Calculated properties

| Crystal | Symmetry | Case | Theory | Remark | Energy relative to the Imm2 ordering with 50% unlike pairs [meV per atom] |
|---|---|---|---|---|---|
| Ta3CN2 | Amm2 | - | SevenNet-l3i5 (machine-learned potential) | - | 16.93 |
| W₂MoN₃ | Imm2 | Imm2 order with 42% unlike pairs | optB86b-vdW | doubtful: it includes the strain energy of another functional's geometry | 0.963 |